According to r²SCAN, Ir2PdGa (P4/mmm) has a density of states within about 0.2 eV of the Fermi energy of 0.718 states/eV per atom and an average Fermi velocity of 3.793 10⁵ m/s.
According to SCAN+rVV10, Sn$_{4}$N (Cmmm) has a density of states within about 0.2 eV of the Fermi energy of 0.445 states/eV per atom.